{"compound": "Σ5 (790)/(11 -3 0)[001] asymmetric tilt grain boundary in bcc W", "method": "PBEsol with spin–orbit coupling + Landauer transport", "remark": "the same calculation in r2SCAN missed its lab check", "specific resistance [fΩ m²]": 1.63, "mean electron reflection probability (incident from the (790) grain) [%]": 54.9, "mean electron reflection probability (incident from the (11 -3 0) grain) [%]": 57.5, "Landauer conductance per area [×10¹⁵ S/m²]": 0.3443}
{"compound": "Cl substituting for Si at the (131) twin boundary in C54 TiSi2", "system": "substituting for Si 0.5 Å from the boundary plane, one solute atom per 0.73 nm², with a the shortest axis and c the longest", "method": "r2SCAN", "remark": "not checked against measurements", "segregation energy from a substitutional site in bulk TiSi2 (negative if bound) [eV]": -0.36}
{"compound": "Sn in place of one Si atom in the top plane of the Ni/Si-terminated NiSi(111) surface", "system": "axes b < a < c", "method": "r²SCAN+rVV10 on rescaled rev-vdW-DF2 geometries", "remark": "the same calculation in rev-vdW-DF2 missed its lab check on pure metals", "substitution energy (Sn taken from solid α-Sn, Si returned to solid Si) [eV]": -0.30, "segregation energy (from the like site 4.9 Å deep, negative if this site is favored) [eV]": -1.61}
{"compound": "a-In–Ga–Zn–O with cation ratio In:Ga:Zn = 3:1:2", "system": "O atom (bonded to 1 In and 2 Zn; to 1 In and 3 Zn without the defect; 1.72 Å from the defect) at interstitial H (charge -1; as a hydroxyl; nearest metals Zn at 2.4 Å, Zn at 2.4 Å, Zn at 2.5 Å, In at 2.8 Å and In at 2.9 Å)", "method": "LAK on r²SCAN geometries", "remark": "such values missed their lab check; a learned potential made the glass; metals trap two of the electrons, and in HSE06 such forms are almost never as stable as charge +1", "quadrupole coupling C_Q of ¹⁷O [MHz]": 3.22}
{"compound": "reaction [Co(H2O)6]²⁺ + CH4N2O ⇌ [Co(CH4N2O)(H2O)5]²⁺ + H2O in aqueous solution", "system": "ligand, in any protonation state: urea", "method": "ωB97M-V/SMD//B3LYP-D4 with 12 explicit outer waters", "remark": "this method missed its lab check; the method's mean absolute error on like measurements is 1.8 log units; a structure keeps a stray imaginary mode", "log10 of the binding constant at 25 °C": 1.9, "standard Gibbs energy of reaction at 25 °C [kJ/mol]": -10.8}
{"compound": "zirconium trialuminide", "space_group": "I4/mmm", "system": "complex of one Al atom on an Zr site and one Zr vacancy, D0₂₃ structure", "method": "PBEsol + transition-state theory with r²SCAN vibrations", "remark": "the same calculation in r2SCAN missed its lab check on diffusion in compounds; a lower path may exist; an unusually large prefactor, for which the harmonic approximation is untested", "log10 of the defect's own diffusion coefficient in cm²/s at 300 °C (along c)": -40.9}
{"compound": "single aluminum atom adsorbed on the Al-terminated (111) facet of Al2Sc in the C15 structure", "system": "lowest-energy termination, no surface reconstruction", "method": "RPBE", "remark": "not checked against measurements", "effective formation energy (against the bulk, stoichiometric crystal at 300 °C) [eV]": 0.80}
{"compound": "vacuum-separated ZrO2 (100) slab containing 8 cation planes and constructed from the tetragonal structure (space group P42/nmc)", "system": "orientation given for a 3.6 × 3.6 × 5.2 Å bulk cell, each surface with 3 NH in place of 3 O per 37 Å²", "method": "one-shot HSE06 on r²SCAN+rVV10 orbitals and geometries", "remark": "not checked against measurements; it may have no barrier to the lower form; sensitive to the arrangement of H; only metastable; the k-mesh can miss a band edge", "ionisation energy (face with the higher vacuum level) [eV]": 5.45, "ionisation energy (face with the lower vacuum level) [eV]": 5.36, "electron affinity (face with the higher vacuum level) [eV]": 0.80, "electron affinity (face with the lower vacuum level) [eV]": 0.72, "computed band gap (counting any surface states) [eV]": 4.65}
{"compound": "titanium monosilicide", "space_group": "Pnma", "system": "freestanding [010]-oriented nanowire, 0.45 nm in diameter,, modeled as a periodic Ti2Si2 cell of 4 atoms", "method": "r2SCAN", "remark": "magnetic here, unlike the bulk, perhaps spuriously", "mean change in bond length on relaxing from the ideal cut [%]": 0.1, "largest distance between nuclei across the wire [Å]": 2.6}
{"compound": "Ni13In9", "space_group": "C2/m", "system": "r²SCAN geometry, b < c < a setting", "method": "HSE06 + Boltzmann transport with a constant relaxation time", "remark": "the same calculation in r2SCAN missed its lab check on Hall coefficients for a constant mean free path", "ordinary weak-field Hall coefficient at 295 K (negative if electron-like) (averaged over directions) [×10⁻¹⁰ m³/C]": -0.760}
{"compound": "rock salt GaN with Zn on 16.7% of the cation sites and Si on 16.7% of the cation sites", "system": "stress-free, one quasi-random Ga32Zn8Si8N48 cell", "method": "r2SCAN", "remark": "not checked against measurements", "lattice constant a [Å]": 4.199}
{"compound": "Si–C bond cleavage in the SiC or SiCO cluster model Si(OH)3-CH2SiH3 by OH⁻ in aqueous solution", "system": "4 additional explicit water molecules, 1 M etchant, associative mechanism", "method": "ωB97M-V/C-PCM//B3LYP-D4", "remark": "this method missed its lab check; B3LYP-D4 and ωB97M-V disagree, so the saddle may be misplaced", "Gibbs energy barrier at 25 °C (largest rise from the reactants or any minimum reached first) [kJ/mol]": 100.9, "log10 of the Eyring rate per bond in s⁻¹ (25 °C, 1 mol/L of etchant)": -4.9}
{"compound": "H-covered 4H-SiC(000-1) surface with steps one bilayer high", "system": "reaction CH3(g) + H* → CH4(g) (abstraction by a radical) at a surface Si atom at a step's edge, 2.62 nm² simulation cell", "method": "transition-state theory on ωB97M-V//r²SCAN+rVV10 with a CCSD(T) cluster correction", "remark": "r2SCAN+rVV10 missed its lab check on barriers", "log10 of the rate of crossing the barrier in s⁻¹ (from the gas at 1 Torr, per free site, 1100 °C)": 3.3, "log10 of the rate of crossing the barrier in s⁻¹ (from the gas at 1 Torr, per free site, 1350 °C)": 3.6, "log10 of the rate of crossing the barrier in s⁻¹ (from the gas at 1 Torr, per free site, 1600 °C)": 3.8}
{"compound": "bare ruthenium(0001)", "system": "tricarbonyl(trimethylenemethane)ruthenium adsorbed on a full inhibitor layer of benzenethiol (bound by PhSH → C6H5* + S* + ½ H2; 1.9 per nm²), less one molecule per cell,, 1.57 nm² periodic slab model", "method": "transition-state theory on r²SCAN+rVV10", "remark": "not checked against measurements; with estimated vibrations", "Arrhenius activation energy of molecular desorption (250 °C) [eV]": 3.95, "log10 of the prefactor of molecular desorption in s⁻¹ (250 °C)": 18.2, "log10 of the rate constant of molecular desorption in s⁻¹ (150 °C)": -28.9, "log10 of the rate constant of molecular desorption in s⁻¹ (250 °C)": -19.8, "log10 of the rate constant of molecular desorption in s⁻¹ (350 °C)": -13.8}
{"compound": "clean Ge(001)-2×1, strained by −3.0% in its plane", "system": "reaction SiH2Cl2(g) → SiHCl2* + H* (dissociative adsorption) at the two atoms of one dimer (bare Ge and bare Ge), 2.41 nm² cell", "method": "transition-state theory on rev-vdW-DF2//r²SCAN+rVV10", "remark": "r2SCAN+rVV10 missed its lab check on barriers", "log10 of the rate of crossing the barrier in s⁻¹ (from the gas at 1 Torr, per free site, 300 °C)": -1.4, "log10 of the rate of crossing the barrier in s⁻¹ (from the gas at 1 Torr, per free site, 400 °C)": -0.9, "log10 of the rate of crossing the barrier in s⁻¹ (from the gas at 1 Torr, per free site, 500 °C)": -0.6, "log10 of the rate constant of crossing the barrier in s⁻¹ (from the adsorbed state, 300 °C)": 6.4, "log10 of the rate constant of crossing the barrier in s⁻¹ (from the adsorbed state, 400 °C)": 7.2, "log10 of the rate constant of crossing the barrier in s⁻¹ (from the adsorbed state, 500 °C)": 7.8}
{"compound": "α-aluminum(III) oxide", "system": "Pt_i defect, ground-state structure at each charge state q", "method": "HSE06", "remark": "not checked against measurements", "change in formation energy at a hydrostatic volume change of -1.5% (charge +2, Fermi level at the valence band top) [meV]": 510, "change in formation energy at a hydrostatic volume change of +1.5% (charge +2, Fermi level at the valence band top) [meV]": -497, "change in formation energy at -2% biaxial strain in the (001) plane (charge +2, Fermi level at the valence band top) [meV]": 937, "change in formation energy at +2% biaxial strain in the (001) plane (charge +2, Fermi level at the valence band top) [meV]": -499, "change in formation energy at -1% strain under uniaxial stress along [100] in the most favourable orientation (charge +2, Fermi level at the valence band top) [meV]": 119, "change in formation energy at +1% strain under uniaxial stress along [100] in the most favourable orientation (charge +2, Fermi level at the valence band top) [meV]": -147}
{"compound": "free pair of neutral nickel and lutetium atoms", "system": "in the lowest electronic state located", "method": "scalar-relativistic r²SCAN", "highest occupied orbital energy (1.3 Å apart) [eV]": -3.05, "highest occupied orbital energy (1.4 Å apart) [eV]": -3.28, "highest occupied orbital energy (1.5 Å apart) [eV]": -3.31, "highest occupied orbital energy (1.6 Å apart) [eV]": -3.35, "highest occupied orbital energy (1.8 Å apart) [eV]": -3.43, "highest occupied orbital energy (2 Å apart) [eV]": -3.55}
{"compound": "copper dialuminide", "space_group": "I4/mcm", "system": "Pd diffusion by exchange with a vacancy, substitutional on the Al site, paired with V_Al", "method": "RPBE on r²SCAN geometries", "remark": "not checked against measurements; activation energies built on it missed their lab check", "migration barrier (along [001]) [eV]": 0.66, "upper bound on the migration barrier (in all three dimensions) [eV]": 0.72, "top of the highest hop in which the guest moves (above the lowest guest-vacancy pair) [eV]": 0.72}
{"compound": "beta-trisilicon tetranitride", "system": "B_Si defect, charge state -1, free-carrier scattering neglected, defect concentration 1 × 10²⁰ cm⁻³, directionally averaged", "method": "PBEsol (partly with r²SCAN force constants) + T-matrix and Boltzmann transport", "remark": "the same calculation in r2SCAN missed its lab check on dopants that give free carriers; this method makes the pure crystal's conductivity far too high", "lattice thermal conductivity at 300 K (with only the defect's mass change) [W/(m K)]": 147}
{"compound": "InGaZnO4 in a low-density amorphous state at 5.53 g/cm³", "system": "Zn atom (bonded to 4 O; to 5 O without the defect; 3.96 Å from the defect) at an O vacancy (charge 0; the missing O was bonded to 2 In and 2 Ga; nearest metals Ga at 1.7 Å, In at 1.8 Å, In at 2.4 Å, Ga at 2.5 Å and In at 3.3 Å)", "method": "LAK on r²SCAN geometries", "remark": "such values missed their lab check; a learned potential made the glass", "quadrupole coupling C_Q of ⁶⁷Zn [MHz]": 29.9}
{"compound": "gaseous PH2(SiH3)⁺", "system": "doublet, cation of: (silyl)phosphine", "method": "ωB97X-D3(BJ)", "P-H distance (center to ligand) [Å]": 1.402, "P-Si distance [Å]": 2.306, "H-P-H angle [degrees]": 107, "smallest H-P-Si angle [degrees]": 119, "largest H-P-Si angle [degrees]": 120}
{"compound": "dissociation of surface-bound cyclo[CH2CH2CH2CH2CH2CH2] into cyclo[CH2CH2CH2CH2CH2CH]* and H* on Mo3Si(110) terminated by Si", "method": "harmonic transition-state theory on r²SCAN+rVV10//rev-vdW-DF2", "remark": "the same calculation in rev-vdW-DF2 missed its lab check on barriers; the barrier may be too low, as DFT didn't follow the whole path", "log10 of the forward rate constant in s⁻¹ (200 °C)": -1.0, "log10 of the forward rate constant in s⁻¹ (300 °C)": 1.2, "log10 of the forward rate constant in s⁻¹ (400 °C)": 2.9, "log10 of the backward rate constant in s⁻¹ (300 °C, per site at unit coverages)": 3.1, "log10 of the reaction probability per collision from the gas (300 °C)": -9.6}
{"compound": "chlorine-terminated Si(001)-2×1 surface with SB steps in the rebonded configuration", "system": "reaction SiH4(g) + Cl* → H* + SiH3Cl(g) (exchange with a surface group; the two bonds swap partners) at a surface Si atom that is rebonded to a step, 4.73 nm² simulation cell", "method": "HSE06-D3(BJ)//r²SCAN+rVV10", "remark": "not checked against measurements", "adsorption energy before reaction (negative if bound) [eV]": -0.32, "reaction energy (from the separated reactants to the separated products) [eV]": 0.02, "reaction energy (from the separated reactants to the adsorbed products, before desorption) [eV]": -0.15, "desorption energy of the gaseous product [eV]": 0.16}
{"compound": "a-In–Ga–Zn–O with cation ratio In:Ga:Zn = 3:1:1", "system": "O atom (bonded to 2 In, 1 Ga and 1 Zn; 3.84 Å from the defect) at an O vacancy (charge 0; the missing O was bonded to 2 In and 1 Zn; nearest metals In at 2.0 Å, Zn at 2.1 Å, In at 2.6 Å, In at 2.7 Å and Ga at 3.4 Å)", "method": "r2SCAN", "remark": "such values missed their lab check; a learned potential made the glass; it may ionize in a larger cell", "quadrupole coupling C_Q of ¹⁷O [MHz]": -2.38, "field-gradient asymmetry η": 0.57}
{"compound": "polar orthorhombic ZrO2 (space group 29) with a cation-site Si fraction of 6.25%", "system": "coherently strained (111) film, +1% biaxial, disorder represented by one Zr30Si2O64 quasirandom cell, single ferroelectric domain, 1-axis long, 3-axis parallel to the fluorite-referenced polarization", "method": "r²SCAN+rVV10", "remark": "not checked against measurements; the polar phase is strongly distorted", "elastic constant C11 [GPa]": 304, "elastic constant C22 [GPa]": 349, "elastic constant C33 [GPa]": 371, "elastic constant C23 [GPa]": 121, "elastic constant C13 [GPa]": 98, "elastic constant C12 [GPa]": 111}
{"compound": "aqueous acid–base equilibrium C10H9N2⁺ ⇌ H⁺ + C10H8N2", "system": "ligand, in any protonation state: 2,2′-bipyridine", "method": "r²SCAN-D4/SMD//B3LYP-D4 with 12 explicit outer waters", "remark": "the method's mean absolute error on like measurements is 2.0 log units; a structure keeps a stray imaginary mode", "pKa at 25 °C": 3.5}
{"compound": "the gas-phase reaction HfCpCl3 + Si(NH2)3 → HfCpCl2 + SiCl(NH2)3", "system": "second reactant: a molecular model of a K centre, which is a threefold Si with an unpaired electron; surface modeled: silicon nitride", "method": "ωB97M-V//ωB97X-D3(BJ)", "remark": "another of the model's groups binds in the highest saddle, which may lie too low", "Eckart tunneling factor at the highest transition state (100 °C)": 1, "Eckart tunneling factor at the highest transition state (200 °C)": 1, "Eckart tunneling factor at the highest transition state (300 °C)": 1, "Eckart tunneling factor at the highest transition state (400 °C)": 1}
{"compound": "a free-standing (011) film of 3 cation layers cut from polar orthorhombic (Pca21) Hf0.5Zr0.5O2", "system": "polar axis c, Hf and Zr in alternate planes, bare, faces named by its polarization as cut", "method": "HSE06 on r²SCAN+rVV10 geometries", "remark": "not checked against measurements; the film left that phase as it relaxed, and what it became depends on the search; the k-mesh can miss a band edge", "ionisation energy (polarization's positive face) [eV]": 6.85, "ionisation energy (polarization's negative face) [eV]": 8.38, "electron affinity (polarization's positive face) [eV]": 1.71, "electron affinity (polarization's negative face) [eV]": 3.25, "computed band gap (counting any surface states) [eV]": 5.13}
{"compound": "YAG (yttrium aluminium garnet)", "space_group": "Ia-3d", "system": "Mg_Al defect, at the 16a Wyckoff position with 6 O nearest neighbours, average distance 1.92 Å", "method": "DD-RSH-CAM", "remark": "the host's gap may be too wide; this method missed its lab check", "transition level above valence band (+1/-1) [eV]": 2.00, "transition level below conduction band (+1/-1) [eV]": 6.09}
{"compound": "O adsorbed on clean TiN(100), coverage 5.6 nm⁻²", "system": "removal of one surface atom as Ti(g), in-plane supercell area: 0.71 nm2", "method": "RPBE//r²SCAN+rVV10", "remark": "not checked against measurements; a rebuilt layer, which a real surface needn't reach; an upper bound", "removal energy (at the easiest site found, with any ligands taken from the surface) [eV]": 10.72}
{"compound": "free pair of neutral palladium and hafnium atoms", "system": "lowest-energy state found, with respect to the isolated atoms", "method": "scalar-relativistic MP2", "remark": "not checked against measurements; lacks spin-orbit coupling, which matters here", "interaction energy (1.1 Å apart) [eV]": 133.3, "interaction energy (1.3 Å apart) [eV]": 48.81, "interaction energy (1.4 Å apart) [eV]": 28.43, "interaction energy (2 Å apart) [eV]": -3.514, "interaction energy (2.2 Å apart) [eV]": -3.950}
{"compound": "monoclinic hafnium(IV) oxide", "space_group": "P2_1/c", "system": "(C_O–H_i) defect complex, charge state +3, at the O site coordinated by 3 Hf at 2.04–2.14 Å", "method": "r2SCAN", "remark": "such values missed their lab check", "initial-state O 1s binding-energy shift from the perfect crystal (one atom 1.9 Å from the defect's centre, the lower in value of 2 sorts there) [eV]": 2.36, "initial-state O 1s binding-energy shift from the perfect crystal (one atom 1.9 Å from the defect's centre, the higher in value of 2 sorts there) [eV]": 2.67, "initial-state O 1s binding-energy shift from the perfect crystal (one atom 2.4 Å from the defect's centre) [eV]": 0.81, "initial-state O 1s binding-energy shift from the perfect crystal (one atom 2.5 Å from the defect's centre) [eV]": 0.57, "initial-state O 1s binding-energy shift from the perfect crystal (one atom 2.8 Å from the defect's centre) [eV]": 0.46, "initial-state O 1s binding-energy shift from the perfect crystal (mean over 2 atoms 2.9 Å from the defect's centre) [eV]": 0.62}